[r²SCAN+rVV10] shorted metal-ferroelectric-metal structure of Pca2_1 Hf0.5Zr0.5O2(001) with Ti-terminated TiN(111) as top and bottom electrodes, 8 cation planes thick, ordered alloy, rock-salt TiN strained to fit the film, abrupt single-domain model, polarization counted from cubic fluorite, with Ru in place of the metal of the electrode's first plane at its top interface, polarized away from the top interface, at the interface that the polarization points toward (remark: not checked against measurements; the film became distorted at an interface; the film reconstructed here): areal density of contacts from the film's O to the electrode's Ti = 22.7 per nm², shortest length of contacts from the film's O to the electrode's Ti = 2.08 Å, mean length of contacts from the film's O to the electrode's Ti = 2.19 Å, areal density of contacts from the film's Hf to the electrode's Ti = 12.6 per nm², shortest length of contacts from the film's Hf to the electrode's Ti = 2.88 Å, mean length of contacts from the film's Hf to the electrode's Ti = 3.28 Å